First-principles data

DFT-r2SCAN predicts that Cd at the Ga position (site 2 of 3) in Ga3In5P5Sb3 (space group P1) (1-in-6 replacement) has an a of 4.162 Å, a lattice parameter b of 7.415 Å, a unit cell dimension c of 14.65 Å, an average bond length at the dopant site (4 nearest neighbors) of 2.670 Å and a relative change in volume per atom of 0.898 %.
DFT-r2SCAN predicts that a (001) film of PtCu4 (about 7 Å thick, with Co for the outermost Cu) has a work function Φ of 4.9 eV.
rMS-RPBEl gives Hf4Ta2Al3C3 (space group C2/c) a mean density of states in a window of roughly ±0.4 eV centred on EF of 0.318 states/eV per atom.
vdW-DF2 predicts that a neutral Si vacancy (6-fold site) in Hf2Ni2Si3 (space group P21/m) (28-atom cell, from the pure elements) (remark: doubtful: it includes the strain energy of another functional's geometry) has a ΔEf of 1.6 eV.
SevenNet-l3i5 (machine-learned potential) predicts that SnPbCs2GeTe4 (space group Cm) has a cell volume per atom of 40 A^3/atom.
DFT-PBEsol gives the (11-20) surface of HfNbCSn (space group P-3m1) (4.9 Å thick film) a surface energy σ of 2.3 J/m^2.
DFT-PBEsol predicts that the (110) surface of ZnAuYLa (space group P4mm) (5.1 Å thick film) has a work function Φ of 3.1 eV.
r²SCAN+SOC gives Cu3Hg3AgPt (space group Pmmm) a mean density of states in a window of roughly ±0.4 eV centred on EF of 0.307 states/eV per atom.
DFT-r2SCAN predicts that a neutral vacant Ni site in SnNiNb (space group P63/mmc) (36-atom simulation cell) has a mean density of states in a window of roughly ±0.4 eV centred on EF of 0.792 states/eV per atom.
DFT-r2SCAN predicts that the (11-20) surface of HfSrSb2 (space group R-3m) (6.3 Å thick film) has a mean nearest-neighbor separation of 2.956 Å, a vertical distance between the film's topmost and bottommost nuclei of 4.931 Å and a shortest nearest-neighbor distance of 2.836 Å.
SG4 gives LaCsTe2 (space group R3m) a calculated direct gap Eg,dir of 2.076 eV.
DFT-HSE06 gives the (100) surface of Hg2Cd2MgSe5 (space group I-4m2) (6.5 Å thick film) an electron affinity χ of 4.1 eV.
SevenNet-0 (machine-learned potential) gives Ni2IrTiGe2 (space group P4mm) a cell volume per atom of 14 A^3/atom.
DFT-r2SCAN predicts that a neutral Pt-on-Mn antisite defect in Pt5Mn (space group C2/m) (Mn-rich limit, 36-atom supercell) has a ΔEf of 2.1 eV.
DFT-PBEsol gives Ca3ZnCd3 (space group Imm2) a K0 of 35 GPa.
DFT-r2SCAN gives the (11-20) surface of Mn2Rh3Sb (space group P-3m1) (8.7 Å film) a work function Φ of 4.6 eV.